Crystal	Space group	System	Functional	Remark	Work function [eV]
Hf4Sb2AsP	P-3m1	(11-20) surface, 7.6 Å film	DFT-HSE06	-	4.1
Nb4Ru5Zn	P4/mmm	(110) surface, 6.7 Å film	DFT-PBEsol	-	4.6
Co1 Ga1 Y1	P-62m, #189	(10-10) surface, 17.9 Å thick film	BLYP	-	2.2
Mn1 S2	-	sheet	DFT-PBEsol	-	5.7
Cu1 Ni1 Te1	F-43m, #216	(110) surface, 8.2 Å thick film	DFT (LDA)	-	4.9
La2 Rh2 Zn1	C2/c, #15	(001) surface, 7.7 Å thick film	r²SCAN+D3(BJ)	-	3.4
La1 Pt1	Cmcm, #63	(100) surface, 5.9 Å thick film	DFT-PBEsol	doubtful	3.3
ordered Hf0.75Zr0.25Fe	P4/mmm, #123	(110) surface, 11.0 Å thick film	WC	-	3.9
Co1 Ni1 Pd1	C2/m, #12	(100) surface, 15.9 Å thick film	HISS	-	4.4
Ti3Te2	I4/mmm	sheet, 1 layer	r²SCAN+D3(BJ)	-	4.2
Ga2 La1 Sc1	Fm-3m, #225	(110) surface, 7.5 Å thick film	HISS	-	3.8
Co2 Ir1	C2/m, #12	(001) surface, 5.8 Å thick film	PBEsol+SOC	-	5.4
Ba1 In1 Pd1 Sn2	-	(100) film, thickness t ≈ 10 Å (ordered-cell indices)	optPBE-vdW	-	3.8
Al4 Ir2 La1 Pd1	R-3m, #166	(10-10) surface, 4.9 Å thick film	HISS	-	3.8
Ba2N2At	C2/c	(010) surface, 6.6 Å film	HISS	-	1.7
Ta2CN	P-6m2	(11-20) surface, 7.4 Å film	DFT-r2SCAN	-	4.6
Ag2 Au5 Cu1	I4/mmm, #139	(100) surface, 10.0 Å thick film	DFT-PBEsol	-	4.9
CrB-type YGe	Cmcm, #63	(100) surface, 6.4 Å thick film	DFT-PBEsol	-	3.8
Nb1 Si2 Zr2	P4/mbm, #127	(101) surface, 11.4 Å thick film	DFT-PBEsol	-	3.7
Sr2Pt3Zn6	-	(10-10) film, about 13 Å thick (on the ordered crystal's own axes), with Pd for the outermost Pt	DFT-HSE06	-	3.1
PtNb2S4Se2	C2/m	sheet, 1 layer	r²SCAN+SOC	-	5.4
Co1 Cu1 Sn4	R-3m, #166	(11-20) surface, 8.8 Å thick film	DFT-r2SCAN	-	4.4
Pt1 S1 Se1	-	selenium-site antimony (SbSe) (site 2 of 3) in a sheet, 1-in-9 replacement	DFT-HSE06	doubtful	5.6
C4 Hf1 Mo1 Ti2	C2/m, #12	(010) surface, 7.7 Å thick film	DFT-r2SCAN	-	3.7